First-principles data

Crystal; Case; Method; Remark; Nearest-neighbor Mo–B distance [Å]; Spring constant for stretching between molybdenum and the closest boron atom [eV/Å²]; Molybdenum–boron separation for the 2nd to 3rd closest neighbouring boron atoms [Å]; Bond-stretching force constant between molybdenum and each of its 2nd to 3rd closest boron atoms [eV/Å²]; 4th shortest Mo–B interatomic distance [Å]; k_stretch(Mo–B) for the 4th nearest B [eV/Å²]
c-BN; Moᵢ, uncharged; DFT (PBEsol); from a small supercell, whose images affect the defect strongly; 1.88; 27.9; 1.91; 22.4; 1.94; 19.2